Computed values

When monolayer ZrSe2 on a polar monolayer of α-In2Se3-type Ga2Se3 (1×1 on 1×1 cells, the polar layer strained to fit, as the polar layer's dipole switches from away from ZrSe2 to toward it) is calculated with optB86b-vdW (remark: not checked against measurements; rough, as the gap is nearly or fully closed), the Δ[φ(vacuum above) − φ(vacuum below)] is 1.866 V.